Computed values

Sc2Fe3Si5 (P4/mnc)
functional: r2SCAN
remark: the magnetic order is undecided
highest magnetic moment on any atom: 0.43 μB
volume magnetization μ0M: 0.00 T
abs((N_↑ − N_↓)/(N_↑ + N_↓)) at EF: 0.00 %
energy of the lowest non-ferromagnetic order relative to the ferromagnetic state: -4 meV per magnetic atom

RbAgUTeS2 (Cmcm)
functional: r²SCAN+rVV10
mass per unit volume: 5.74 g/cm^3
energy relative to the most stable decomposition products: 59 meV atom⁻¹
atomisation energy per atom: 4.33 eV per atom

Ti24Sn12O (P-62m), NM calculation
functional: r2SCAN
E_f: -0.46 eV per atom

PbZn11S12 (C2)
functional: r²SCAN+rVV10
mass per unit volume: 4.55 g/cm^3
energy relative to the most stable decomposition products: 25 meV atom⁻¹
atomisation energy per atom: 3.36 eV per atom

LiCu15InB15S32 (P1)
functional: B3LYP
calculated bandgap energy: 3.46 eV

ScTe (P4/nmm)
functional: PBEsol
shear modulus of elasticity: 37 GPa
E-modulus: 93 GPa

CaTiO3 (R-3), (01-12) surface
functional: r2SCAN
valence band maximum below the vacuum level: 5.70 eV

K3TeF (Pm-3m)
functional: r2SCAN
shear modulus of elasticity: 16 GPa
E-modulus: 38 GPa

Tl3TaS4 (I-43m), (100) surface
functional: r2SCAN
surface energy σ: 0.19 J/m^2

PbY4Te3 (I4/mmm)
functional: r²SCAN+rVV10
mass per unit volume: 6.67 g/cm^3
energy relative to the most stable decomposition products: 1 meV atom⁻¹
atomisation energy per atom: 4.92 eV per atom
N(EF): 0.39 per eV per atom

NiRh2 (Immm)
functional: r2SCAN
mass per unit volume: 11.40 g/cm^3
energy relative to the most stable decomposition products: 42 meV atom⁻¹
atomisation energy per atom: 5.11 eV per atom
N(EF): 1.39 per eV per atom

Ca4NiHf3O12 (P-1)
functional: r2SCAN
bulk modulus: 173 GPa

LaB2C2 (P4/mbm), (001) surface
functional: r2SCAN
workfunction: 2.52 eV

GeW8Se7S8 (P3m1)
functional: r²SCAN+D4
remark: the magnetic order is undecided
net magnetic moment μ: 0.00 μ_B/atom

Mo3Ge2Si4 (Immm), (011) surface
functional: r2SCAN
surface energy σ: 1.98 J/m^2

mullite-type Bi2Ga4O9
functional: r²SCAN+rVV10
shear modulus of elasticity: 58 GPa
E-modulus: 148 GPa

Cs2Cu2ThS4 (110) surface (Pnnm)
functional: r2SCAN
surface energy σ: 0.18 J/m^2

BaPbBi4NiTiSi12O36 (P3)
functional: r2SCAN
E_f: -2.58 eV per atom

U2Tc3Si5 (P4/mnc)
functional: r2SCAN
cell volume per atom: 16.5 Å3/atom

WTe3O12 (P21), NM calculation
functional: r²SCAN+rVV10
cell volume per atom: 12.3 Å3/atom

GaAlS3 (Pnma)
functional: r²SCAN+rVV10
cell volume per atom: 20.5 Å3/atom

In4Sn3O12 (112) surface (P-1)
functional: r2SCAN
valence band maximum below the vacuum level: 7.02 eV

CdInAsS (R3m)
functional: r²SCAN+rVV10
bulk modulus: 61 GPa

Tl2BiO(BO3) (P-1)
functional: r2SCAN
bulk modulus: 17 GPa

Ba9Ge4O (I4/m)
functional: r2SCAN
calculated bandgap energy: 0.31 eV

CuAl2Cr3S8 (01-12) surface (R3m)
functional: r2SCAN
remark: may be polar
surface energy σ: 0.68 J/m^2

Al5Si18C20PN4 (P1)
functional: HSEsol
cell volume per atom: 10.2 Å3/atom

Co2Be3Si (P4mm)
functional: r2SCAN
bulk modulus: 184 GPa

Sr2Zr11CdAl2Bi2 (I4/mmm)
functional: PBEsol
net magnetic moment μ: 0.00 μ_B/atom

La23CmCu23AuBi32 (P1)
functional: r²SCAN+rVV10
E_f: -0.78 eV per atom

Ba3(PO4)2 (R-3m)
functional: HSE06
calculated Eg (direct): 7.03 eV
calculated electronic band gap Eg with SOC included: 6.98 eV

Li6MgTe4 (P-4m2), (104) surface
functional: r2SCAN
remark: may be polar
surface energy σ: 0.35 J/m^2